Compound & Space group & System & Method & Remark & Result \\
\hline
molybdenum monophosphide & P$\bar{6}$m2, #187 & Hf impurity, rich limits from the elemental reference phases or the onset of spontaneous vacancy formation, neglecting secondary compound phases & optB86b-vdW on r2SCAN geometries & the same calculation in r2SCAN missed its lab check; this route is in doubt & equilibrium activation energy of diffusion by Mo vacancies, from its most stable site (Mo-rich) 6.19 eV; equilibrium activation energy of diffusion by Mo vacancies, from its most stable site (P-rich) 4.82 eV \\
MoN & Pnma & dissolved Au, rich limits set by the pure elements or spontaneous vacancies, ignoring other compounds & PBEsol on r2SCAN geometries & the same calculation in r2SCAN missed its lab check; the perfect host can distort, which makes this less sure; this route is in doubt & equilibrium activation energy of diffusion by Mo vacancies, from its most stable site (Mo-rich) 3.53 eV; equilibrium activation energy of diffusion by Mo vacancies, from its most stable site (N-rich) 2.46 eV \\
moly disilicide & I4/mmm, #139 & Os impurity, rich limits from the elemental reference phases or the onset of spontaneous vacancy formation, neglecting secondary compound phases & RPBE on r2SCAN geometries & the same calculation in r2SCAN missed its lab check; may not be converged with the cell's size; this route is in doubt & equilibrium activation energy of diffusion by Mo vacancies, from its most stable site (Mo-rich) 9.21 eV; equilibrium activation energy of diffusion by Mo vacancies, from its most stable site (Si-rich) 7.83 eV \\
molybdenum hemicarbide & Pbcn, #60 & Zn impurity, rich limits from the elemental reference phases or the onset of spontaneous vacancy formation, neglecting secondary compound phases & optB86b-vdW on r2SCAN geometries & the same calculation in r2SCAN missed its lab check & equilibrium activation energy of diffusion by Mo vacancies, from its most stable site (Mo-rich) 5.29 eV; equilibrium activation energy of diffusion by Mo vacancies, from its most stable site (C-rich) 5.01 eV \\
AlMo$_3$ & Pm$\bar{3}$n, #223 & W impurity, rich limits from the elemental reference phases or the onset of spontaneous vacancy formation, neglecting secondary compound phases & r²SCAN & this method missed its lab check & equilibrium activation energy of diffusion by Mo vacancies, from its most stable site (Mo-rich) 6.89 eV; equilibrium activation energy of diffusion by Mo vacancies, from its most stable site (Al-rich) 6.55 eV \\